Simulation summary

ωB97X-D3(BJ) run on gas-phase ligand exchange GaF3 + Si(CH3)3(N(CH3)2) → Ga(N(CH3)2)F2 + SiF(CH3)3 finished: d(Ga-F) for the reacting bond of reactant 1 = 1.73 Å, MBO(Ga–F) for the reacting bond in the first reactant = 1.06, Hirshfeld charge of Ga in the first reactant = 0.83 e, separation between the Si and N atoms of the second reactant's reacting bond = 1.74 Å, Mayer bond index for the Si-N bond that reacts in the second reactant = 1.07, Hirshfeld charge at the Si center of the second reactant = 0.41 e
ωB97X-D3(BJ) run on post-reaction complex of the gas-phase protolysis GaF2I + HI → GaFI2 + HF, singlet spin state finished: interatomic distance R(Ga-F) for the bond cleaved during the reaction = 2.23 Å, gallium-fluorine bond order from Mayer analysis for the bond that the reaction breaks = 0.24, interatomic distance R(H-I) for the bond cleaved during the reaction = 2.83 Å, hydrogen-iodine bond order from Mayer analysis for the bond that the reaction breaks = 0.06, Ga-I internuclear distance for the bond formed in going from reactants to products = 2.47 Å, Ga-I Mayer bond order (bond formed by the reaction) = 1.04